DFT results

Calculations on splitting of chemisorbed HCN into adsorbed CN and a hydrogen adatom on Si-terminated Mo5Si3(110) with rev-vdW-DF2 (remark: not checked against measurements) yield a reaction energy (each species adsorbed separately) of -0.18 eV.